Crystal	Space group	Theory	Result
copper(II) hexafluorotitanate	P1̄, #2	r2SCAN+U	Ti–F nearest-neighbor distance 1.86 Å; Cu–F nearest-neighbor distance 1.89 Å
TiPt₂	Cmcm, #63	r²SCAN	Ti–Pt nearest-neighbor distance 2.65 Å